Simulation summary

* reactant complex of the gas-phase ligand exchange Co(acac)2 + BH3 → CoH(acac) + BH2OC(CH3)(CHC(CH3)(O)), quartet; acac: acetylacetonate: PW6B95-D3(BJ)//ωB97X-D3(BJ) (remark: not checked against measurements) enthalpy minus the summed enthalpies of the isolated reactants, all at 298 K -93.0 kJ/mol
* product complex of the gas-phase protolysis Rh(C2H4)2Cp + HI → Rh(C2H4)2I + CpH, spin-zero state: PBE0-D3(BJ)//ωB97X-D3(BJ) (remark: not checked against measurements) enthalpy minus the summed enthalpies of the isolated reactants, all at 298 K -33.9 kJ/mol
* reactant complex of the gas-phase abstraction Pt(MeCp)(CH3)3 + OH → Pt(cyclo[C(CH2)CHCHCHCH])(CH3)3 + H2O, doublet spin state: ωB97M-V//ωB97X-D3(BJ) (remark: not checked against measurements) enthalpy minus the summed enthalpies of the isolated reactants, all at 298 K -17.2 kJ/mol
* reactant complex of the gas-phase abstraction CuCl + SiH3 → Cu + SiH3Cl, doublet spin state: PBE0-D3(BJ)//ωB97X-D3(BJ) (remark: not checked against measurements) enthalpy minus the summed enthalpies of the isolated reactants, all at 298 K -123.3 kJ/mol